First-principles data

compound & case & theory & remark & stable charge with the Fermi level at the VBM of In0.5Ga0.5As [e] & stable charge with the Fermi level at the CBM of In0.5Ga0.5As [e] \\
\hline
As dangling bond (backed by one As, one Ga and one In) with added Cl near the interface of Al2O3 on As-terminated In0.5Ga0.5As(001) & 0.9 Å inside the In0.5Ga0.5As from interface 1, where its top As-terminated (001) surface meets Al2O3 & r²SCAN & one site in one model; shallow levels aren't counted; a lower structure may be missing; the passivant doesn't stay bonded at the defect; the defect moves or rebonds away from this site & -1 & -2 \\